Calculations on Sb2WO6 [Aea2] with PBEsol (remark: doubtful) yield a conduction-band effective mass of 1.28 m₀.
With GFN1-xTB (tight binding), we obtain for Ge2Si3 [R3m] (+3% biaxial strain in (0001), no Poisson relaxation) a conduction-band effective mass of 0.34 m₀.
Calculations on YSc2InN4 [R3m] (biaxial ε_∥ = -3.6%, (0001) plane) with LDA yield a conduction-band effective mass of 0.35 m₀.
Calculations on MgGeSn4O6 [P4mm] with LDA yield a conduction-band effective mass of 0.36 m₀.
Calculations on 1T-HfS2 [P-3m1] (-1% uniaxial strain parallel to [1-100]) with GLLB-SC (remark: doubtful) yield a conduction-band effective mass of 0.59 m₀.
With PBEsol, we obtain for W2MoO9 [Cmmm] (biaxial ε_∥ = -0.75%, (001) plane) (remark: doubtful: the gap is so narrow that the bands may be inverted) a conduction-band effective mass of 0.22 m₀.
With PBEsol, we obtain for GeSi4C5 [I-4] (-3% uniaxial strain parallel to [110]) a conduction-band effective mass of 0.31 m₀.
Calculations on spinel Sn3N4 [Fd-3m] with PBEsol yield a conduction-band effective mass of 0.09 m₀.
With PBE, we obtain for In2GaAlO6 [P-6m2] a conduction-band effective mass of 0.22 m₀.
With LDA, we obtain for Si3GeP4SeO [P1] a conduction-band effective mass of 0.31 m₀.
With LDA, we obtain for BiGe2SbTe5 [P3m1] (remark: doubtful: the gap is so narrow that the bands may be inverted) a conduction-band effective mass of 0.05 m₀.
With PBE, we obtain for Ga4AlP5 [Imm2] (biaxial ε_∥ = -1%, (010) plane) a conduction-band effective mass of 0.40 m₀.
Calculations on Ba2LaTaO6 [C2/m] with PBEsol (remark: doubtful) yield a conduction-band effective mass of 0.77 m₀.
Calculations on GaAl6N7 [R3m] (biaxial ε_∥ = +1%, (0001) plane) with PBEsol yield a conduction-band effective mass of 0.38 m₀.
With PBE, we obtain for TiWO5 [I4mm] (remark: doubtful) a conduction-band effective mass of 0.38 m₀.
With optB88-vdW, we obtain for MgCdW2O8 [P2] a conduction-band effective mass of 2.31 m₀.
With PBEsol, we obtain for CaSrNF [R3m] a conduction-band effective mass of 0.37 m₀.
In the lab, WO3 (P21/c) shows an electron mass of 0.9 m_e (298 K, approximate value). With revPBE, we obtain for WO3 [Cmcm] a conduction-band effective mass of 0.39 m₀.
With r²SCAN, we obtain for ScBi2GaO6 [R-3] (-1% biaxial strain in the (0001) plane) a conduction-band effective mass of 0.45 m₀.
Calculations on YScInN3 [C2/m] (at 12 GPa) with PBEsol yield a conduction-band effective mass of 0.39 m₀.
Calculations on MgZnO2 [P-3m1] with PBEsol yield a conduction-band effective mass of 0.30 m₀.
Calculations on an atomically thin sheet of Bi2S3 (biaxially strained in plane by -1%) with r²SCAN yield a conduction-band effective mass of 0.32 m₀.
With SCAN, we obtain for Mo4S5SeTe2 [Cm] a conduction-band effective mass of 0.64 m₀.
With r2SCAN+rVV10, we obtain for Li2SbBiO6 [R3] a conduction-band effective mass of 0.48 m₀.